Simulation summary

Al₂InScN₄ [P4̄m2], (001) in-plane biaxial strain of +0.8%
functional: PBEsol
volume: 13 Å³/atom

Ni₅Ge [Cmmm]
functional: r²SCAN
remark: without LO-TO splitting
highest zone-center phonon: 289 cm-1

GaAl3N2Sb2 [P3m1]
functional: PBEsol
volume: 17 Å³/atom

ScPdAs [F-43m]
functional: EV93
birefringence (extraordinary less ordinary index): 0.000